First-principles data

Q: What does r²SCAN give for F on O's site in a stack of amorphous HfO2 and amorphous SiO2 between TiN(001) electrodes with 1.7 more O per nm² (2.1 Å from the electrode's outer plane at interface 1 (with the amorphous HfO2), at a site bonded to 2 Hf + 1 Ti, 8.6×10¹³ per cm²) (remark: one site in one model)?
A: The Bader electron transfer from the defect to the electrode is 0.45, the shortest bond length of the F atom, to Hf is 2.05 Å and the Bader charge of the F atom is -0.81 e.

Task: estimate the DD-RSH-CAM result for Be substituting for Sn in rutile tin(IV) oxide in No. 136 (remark: the host's gap may be too wide).
Answer: transition level ε(+1/+2) measured from the VBM 2.17 eV, transition level ε(+1/+2) measured down from the CBM 1.97 eV, transition level ε(−2/−1) measured from the VBM 2.95 eV and transition level ε(−2/−1) measured down from the CBM 1.19 eV

Q: What does HSE06-D3(BJ)//r2SCAN+rVV10 give for the etch step (*Ge)3GeF + HCl(g) → (*Ge)2GeClF + *GeH (HCl breaking the Ge-Ge back bond) on (111)-oriented germanium in which every top surface atom carries one H atom (1.25 nm² cell) (remark: r2SCAN+rVV10 missed its lab check on barriers)?
A: The E_a (from the adsorbed state) is 1.99 eV, the transition-state energy relative to the separated reactants is 1.64 eV and the E_a (reverse) is 1.44 eV.

Q: What does rev-vdW-DF2//r2SCAN+rVV10 give for MeCN adsorbed on α-cristobalite SiO2(101) with 4.9 single silanols per nm² (coverage 0.61 per nm², intact) (remark: the same calculation in r2SCAN+rVV10 missed its lab check)?
A: The binding energy to the surface (negative if bound) is -0.64 eV.

Task: estimate the PBEsol (partly with r2SCAN force constants) + T-matrix and Boltzmann transport result for As substituting for In in cubic indium monophosphide in No. 216 (charge +2, no free-carrier scattering, 1e20 defects/cm³) (remark: the same calculation in r2SCAN missed its lab check on dopants that give free carriers; the defect's scattering is probably a little low).
Answer: lattice thermal conductivity κ_L at 300 K for a boundary mean free path of 20 nm 3.49 W/mK, lattice thermal conductivity κ_L at 300 K for a boundary mean free path of 100 nm 7.57 W/mK and lattice thermal conductivity κ_L at 300 K for a boundary mean free path of 1000 nm 16.3 W/mK

Q: What does r2SCAN+rVV10 give for the etch step (*N)3Si(NH2) + H2O(g) → (*N)3Si(OH) + NH3(g) (H2O replacing NH2) on amorphous Si3N4 substrate covered with NH2 at 4.3 per nm² and NH at 4.3 per nm² (at the Si that starts bonded to N at 1.73, N at 1.73, N at 1.79 and N at 1.79 Å, whose 1.73 Å bond breaks, 1.16 nm² cell) (remark: not checked against measurements; one patch of a glass that a learned potential made; one site of one small amorphous model; the surface is metastable, as it has a lower form)?
A: The adsorption energy E_ads before reaction (negative = exothermic) is -0.77 eV.

Task: estimate the PBEsol on r2SCAN+rVV10 geometries result for Sc dopant on the Al sublattice at the (21-30)-plane 180° domain wall in wurtzite AlN (an IDB* with a kink every 2½ cells, whose step moves those kinks, at +2% biaxial strain across the polar axis, charge 0, one defect per 82 Å² of wall) (remark: not checked against measurements).
Answer: defect binding energy at the domain wall, where positive values favour binding 0.130 eV and defect energy offset between the two domains, magnitude 0.000 eV

Task: estimate the ωB97M(2)//PBE0-D3(BJ) result for the gas-phase reaction CoI2 → CoI + I (remark: spin-orbit coupling is treated only roughly).
Answer: bond dissociation enthalpy at 298 K 275.4 kJ mol⁻¹

Task: estimate the ωB97M-V//PBE0-D3(BJ) result for the gas-phase reaction cyclo[C(CCH)CHCHCHCHCH] → cyclo[C(CCH)CHCCHCHCH] + H.
Answer: ΔH_rxn at 298 K 475.3 kJ mol⁻¹

Task: estimate the r²SCAN result for a freestanding [100]-oriented nanowire, 0.43 nm in diameter, of metallic rhodium in No. 225 (4 atoms per repeat, 300 K, current along the wire) (remark: not checked against measurements; magnetic here, unlike the bulk, perhaps spuriously).
Answer: ballistic conductance at E − E_F = -0.2 eV 3.30 G₀, ballistic conductance at E − E_F = -0.1 eV 3.44 G₀, ballistic conductance at E − E_F = +0.1 eV 4.04 G₀ and ballistic conductance at E − E_F = +0.2 eV 3.84 G₀

Task: estimate the r²SCAN result for a Zn atom (bonded to 4 O; 2.82 Å from the defect) at interstitial H (charge -1; as a hydroxyl; nearest metals Zn at 2.5 Å, Ga at 2.7 Å, Zn at 2.7 Å, In at 2.8 Å and Zn at 2.8 Å) in non-crystalline InGaZnO4 (remark: such values missed their lab check; a learned potential made the glass; metals trap two of the electrons, and in HSE06 such forms are almost never as stable as charge +1; includes a lasting rearrangement of the glass).
Answer: C_Q(⁶⁷Zn) 17.2 MHz and quadrupolar asymmetry 0.24

Task: estimate the r2SCAN+rVV10 result for one Ni atom on free-standing graphene with a six-atom hole (one ring) whose 6 rim atoms are replaced by N (where it lands) (remark: the spin state depends on the k-mesh).
Answer: Hirshfeld magnetic moment of Ni 1.06 μB and total spin moment of the cell 1.2 μB